Relaxed structures from a DFT study of the gas-phase ligand exchange MoH2(EtCp)2 + Zn(C2H5)2 → MoH(C2H5)(EtCp)2 + ZnH(C2H5)

They can include metastable forms and fragments. Learned potentials proposed many of the starting structures.

A free molecule (16 C, 24 H and 1 Mo atoms, singlet), relaxed in ωB97X-D3(BJ):
41
pbc="F F F"
Mo 0.597 -0.442 -0.045
C 1.005 1.244 1.367
H 0.234 1.247 2.154
H 0.841 2.2 0.844
C 2.392 1.244 2.009
H 2.542 2.098 2.698
H 2.574 0.325 2.591
H 3.194 1.295 1.254
C -1.76 1.74 -2.52
H -2.211 1.114 -1.735
H -1.772 1.168 -3.461
H -2.397 2.626 -2.663
C -0.342 2.148 -2.133
H 0.098 2.757 -2.943
H -0.362 2.792 -1.24
C 0.592 0.995 -1.87
C 0.436 -0.366 -2.288
H -0.407 -0.772 -2.843
C 1.631 -1.064 -1.918
H 1.851 -2.104 -2.147
C 2.519 -0.149 -1.262
H 3.519 -0.359 -0.886
C 1.869 1.108 -1.255
H 2.271 2.02 -0.819
C -3.339 -0.728 0.898
H -4.235 -0.248 1.32
H -3.022 -0.152 0.016
H -3.629 -1.735 0.56
C -2.218 -0.788 1.931
H -2.55 -1.388 2.797
H -2.004 0.22 2.319
C -0.932 -1.389 1.425
C -0.752 -2.216 0.269
H -1.528 -2.51 -0.434
C 0.613 -2.649 0.266
H 1.055 -3.337 -0.451
C 1.282 -2.086 1.403
H 2.317 -2.244 1.701
C 0.315 -1.329 2.105
H 0.501 -0.76 3.013
H -0.789 0.476 -0.027

The reactants' complex (18 C, 30 H, 1 Mo and 1 Zn atoms, singlet), relaxed in ωB97X-D3(BJ):
50
pbc="F F F"
Mo 0.425 -0.946 -0.766
C -3.339 -1.769 0.394
H -4.25 -1.526 0.962
H -2.505 -1.855 1.106
H -3.495 -2.754 -0.075
C -3.055 -0.69 -0.647
H -2.984 0.299 -0.169
H -3.901 -0.623 -1.354
C -1.814 -0.913 -1.471
C -1.209 -2.163 -1.784
H -1.539 -3.137 -1.428
C -0.129 -1.912 -2.695
H 0.493 -2.672 -3.164
C -0.043 -0.503 -2.925
H 0.641 0.015 -3.595
C -1.083 0.099 -2.157
H -1.293 1.163 -2.092
C 3.32 1.825 -0.35
H 3.694 2.779 0.051
H 2.433 2.036 -0.965
H 4.103 1.412 -1.005
C 2.976 0.867 0.787
H 3.88 0.665 1.388
H 2.253 1.329 1.477
C 2.435 -0.469 0.35
C 2.692 -1.134 -0.882
H 3.282 -0.74 -1.707
C 2.083 -2.432 -0.816
H 2.151 -3.202 -1.581
C 1.423 -2.563 0.447
H 0.901 -3.438 0.829
C 1.641 -1.341 1.149
H 1.261 -1.099 2.138
H -0.602 -0.75 0.551
H 0.618 0.714 -0.585
Zn -0.571 1.262 1.022
C -0.278 0.843 2.965
H -0.597 1.735 3.534
H 0.79 0.715 3.224
C -1.076 -0.372 3.461
H -2.16 -0.237 3.299
H -0.802 -1.298 2.923
H -0.941 -0.578 4.539
C -1.357 2.779 -0.035
H -1.767 3.498 0.698
H -2.228 2.477 -0.645
C -0.335 3.506 -0.922
H 0.508 3.9 -0.328
H -0.762 4.364 -1.474
H 0.112 2.834 -1.677
